Computed values

1. Ba2Au5Sb2As [P-4m2]: PET-OMat-S (machine-learned potential) (remark: doubtful: the cell and its end members may not have kept one structure) mixing enthalpy with respect to P-4m2 Ba2Au5As3 and P-4m2 Ba2Au5Sb3 -33.15 meV per atom